DFT results

compound	system	method	remark	result
an adlayer of HCOO on Ru(10-15)	1.35 nm² cell	r2SCAN+rVV10//rev-vdW-DF2	a forced packing, past saturation	mean formation energy per adsorbate (11.8 per nm², against H2O(g), CH4(g) and H2(g)) 1.69 eV
atomic boron adsorbed as a layer on Rh(211)	supercell area of 1.07 nm²	r2SCAN+rVV10//rev-vdW-DF2	the surface itself rearranges; the slab's lower magnetic state isn't used	mean formation energy per adsorbate (3.7 per nm², against BH3(g) and H2(g)) -2.17 eV; mean formation energy per adsorbate (9.4 per nm², against BH3(g) and H2(g)) -2.03 eV; mean formation energy per adsorbate (10.3 per nm², against BH3(g) and H2(g)) -2.02 eV; mean formation energy per adsorbate (16.9 per nm², against BH3(g) and H2(g)) -1.71 eV; mean formation energy per adsorbate (20.6 per nm², against BH3(g) and H2(g)) -1.60 eV; mean formation energy per adsorbate (22.5 per nm², against BH3(g) and H2(g)) -1.58 eV
SiCl overlayer on tetragonal MoSi₂(110) (mixed Mo/Si termination)	supercell area of 1.25 nm²	RPBE//rev-vdW-DF2	not checked against measurements	mean formation energy per adsorbate (0.8 per nm², against SiH4(g), HCl(g) and H2(g)) -1.12 eV; mean formation energy per adsorbate (3.2 per nm², against SiH4(g), HCl(g) and H2(g)) -0.99 eV; mean formation energy per adsorbate (5.6 per nm², against SiH4(g), HCl(g) and H2(g)) -0.97 eV; mean formation energy per adsorbate (7.2 per nm², against SiH4(g), HCl(g) and H2(g)) -0.93 eV; mean formation energy per adsorbate (8.0 per nm², against SiH4(g), HCl(g) and H2(g)) -0.82 eV
surface-bound CH on the (111) facet of molybdenum	supercell area of 1.2 nm²	optB88-vdW//rev-vdW-DF2	at best metastable in rev-vdW-DF2; lies above a mixture of thinner and denser layers in rev-vdW-DF2	mean formation energy per adsorbate (6.7 per nm², against CH4(g) and H2(g)) 0.60 eV
an adlayer of atomic H on Si-terminated C54-TiSi2(111)	1.36 nm² cell	rev-vdW-DF2	not checked against measurements; the surface itself rearranges	mean formation energy per adsorbate (13.2 per nm², against H2(g)) -0.19 eV; mean formation energy per adsorbate (13.9 per nm², against H2(g)) -0.19 eV; mean formation energy per adsorbate (17.6 per nm², against H2(g)) -0.17 eV; mean formation energy per adsorbate (22.0 per nm², against H2(g)) -0.16 eV; mean formation energy per adsorbate (23.5 per nm², against H2(g)) -0.14 eV